Simulation summary

| compound | space group | system | method | energy of the cheapest swap of two unlike atoms [eV] |
|---|---|---|---|---|
| FeNi4 intermetallic | Cmmm | elements: metals | r²SCAN | 0.37 |
| kesterite Cu2BeSnS4 | - | elements: metals | r²SCAN | 0.44 |
| CuAl2-type iron distannide | - | - | r²SCAN | 2.95 |
| hexagonal perovskite Ba3MgSb2O9 | - | - | r²SCAN | 2.38 |
| manganese aluminum silicide MnAlSi | I4/mmm | - | r²SCAN | 0.49 |
| FeCoPt2 intermetallic | P4/mmm | - | r²SCAN | 0.31 |
| Zr3In2Al intermetallic | P4/mmm | - | r²SCAN | 0.26 |
| LiIn2AsSe2 | I-4m2 | - | r²SCAN+rVV10 | 0.79 |